Calculated properties

Ca3SiO4(O2) (No. 4) (spin-restricted) was studied in r²SCAN+rVV10, where its density equals 3.23 g/cm³ and its cohesive energy equals 5.82 eV/atom.

Within r²SCAN+rVV10, the Sr2NbO4 (110) surface (No. 139) is found to have a work function of 3.1 eV.

Within r2SCAN meta-GGA, the Cs2CuPdCl5 (101) surface (No. 123) (alternative termination) (remark: perhaps lowered by a distortion) is found to have a surface energy of 0.3 J/m².

NiIr11PtCdSn12Bi2 (No. 156) was studied in r2SCAN meta-GGA, where its formation energy equals -0.2 eV per atom.

the NdHoB2N4 (0001) surface (No. 155) was studied in r2SCAN meta-GGA, where its surface energy equals 1.5 J/m².

Within r²SCAN+rVV10, BaMg4Te5 (No. 198) is found to have a bulk modulus of 31 GPa.

Tl2Cr3O12 (No. 14) was studied in r²SCAN+U, where its formation energy equals -1.4 eV per atom.

GaWN3 (No. 9) was studied in r2SCAN meta-GGA, where its volume equals 17 Å³ per atom.